First-principles data

| crystal | symmetry | theory | net moment μ_net with unconstrained spin directions [μB per formula unit] |
|---|---|---|---|
| K2Ba4Sr2Cr2ZrTiRu4O24 | C2/m | r2SCAN, by a search for non-collinear orders | 3.29 |